{"formula": "chalcopyrite MgGeP₂", "xc": "Boltzmann equation in r²SCAN", "r2SCAN BTE coherent share of κ_lat at 300 K [%]": 0.93, "lattice thermal conductivity anisotropy ratio κ_max/κ_min at 300 K (BTE, r2SCAN)": 1.14, "smallest principal value of the lattice thermal conductivity tensor at 300 K from the Boltzmann transport equation with r²SCAN [W/(m K)]": 22.56, "average phonon broadening relative to mode frequency at 300 K from the BTE with the r2SCAN functional [%]": 0.67, "average lattice thermal conductivity at 300 K (r2SCAN) [W/(m K)]": 23.6}
{"formula": "PdPr₂O₄", "sg": "No. 139", "xc": "HSE06", "remark": "4f levels left out", "theoretical band gap Eg [eV]": 0.57}
{"formula": "SnHfO₄", "sg": "No. 13", "case": "temperature: 600, bands: hse06, doping: 19", "xc": "Boltzmann transport at a constant relaxation time (r²SCAN's bands fitted to HSE06's, with spin-orbit coupling)", "Seebeck coefficient at 600 K and an electron concentration of 10¹⁹ cm⁻³ in the constant relaxation time approximation [μV/K]": -305, "transport effective mass at an electron density of 10¹⁹ cm⁻³ and 600 K [m₀]": 0.53, "Nv*K* for 10¹⁹ electrons/cm³ at T = 600 K": 1.0, "maximum n-type power factor at 600 K (τ = 10 fs) [μW/(cm K²)]": 10.7, "n-type PF_max (best axis, 600 K, τ = 10 fs) [μW/(cm K²)]": 16.3, "ratio of the maximum n-type power factor along the best axis to the worst-axis power factor at the same carrier concentration and 600 K": 11.7}
{"formula": "BeSc₂Si₃", "sg": "No. 69", "xc": "r2SCAN", "magnetization M [Bohr magnetons per atom]": 0.00}
{"formula": "VCa₅O₆", "sg": "No. 12", "xc": "r²SCAN+U", "atomic volume [Å³/atom]": 13.1}
{"formula": "AlCs₃O₃", "sg": "No. 14", "xc": "r²SCAN0, of the electrons alone, at long wavelengths", "n_max − n_min": 0.030, "optical index n": 1.695}
{"formula": "Ti5Si2N3", "sg": "R-3m", "case": "(01-12) surface", "xc": "r2SCAN", "specific surface energy [J/m^2]": 1.62}
{"formula": "GaNaSi₂O₆", "sg": "No. 15", "case": "temperature: 300", "xc": "Boltzmann equation in the hybrid HSE06", "direction-averaged lattice thermal conductivity κ_lat at 300 K from the HSE06 phonon BTE [W/(m K)]": 6.12, "phonon thermal conductivity κph at 300 K in the direction of poorest heat conduction, calculated with HSE06 [W/(m K)]": 4.93, "highest-to-lowest directional ratio of lattice thermal conductivity κl at 300 K obtained by solving the BTE with HSE06": 1.68, "phonon ⟨Γ/ω⟩ at 300 K (HSE06, BTE) [%]": 1.84, "coherence (tunnelling) conductivity normalised to total κL at 300 K (HSE06 + BTE) [%]": 8.64}